Task: estimate the r2SCAN+rVV10 result for C₁₂H₈Ag₂FeN₈ (space group No. 15).
Answer: energy above hull 286 meV/atom, cohesive energy 5.06 eV/atom and density 2.56 g/cm³

Task: estimate the r2SCAN+rVV10 result for YAgSe2 (space group P3m1).
Answer: hole mass (in the ab plane) 1.1 m_e and hole mass (along c) 0.50 m_e

Q: What does r2SCAN give for Y₂CSb (space group No. 166)?
A: The formation energy is -0.80 eV/atom.

Task: estimate the r2SCAN result for CaEuAu₂Ge₂ (space group No. 44).
Answer: states at Fermi level with spin-orbit coupling 0.42 per eV per atom

Q: What does r2SCAN give for Hf₂Ta₃Si₄ (space group No. 14)?
A: The formation energy is -0.80 eV/atom.

Task: estimate the HSE06 result for La₄FeSb₂S₁₀ (space group No. 57).
Answer: computed least direct gap 2.03 eV and computed band gap with spin-orbit coupling 2.03 eV
As measured, La4FeSb2S10 (phase not stated) has an optical gap of 1.0 eV.

Task: estimate the r2SCAN result for MgZr₄Co₅ (space group No. 123).
Answer: wavelength (dip in reflectance) 690 nm and reflectance (dip in reflectance) 48 %

Task: estimate the r2SCAN result for VCo₂Pt₆ (space group No. 12).
Answer: mean Bader charge (V) 1.36 e, mean Bader charge (Co) 0.55 e and mean Bader charge (Pt) -0.41 e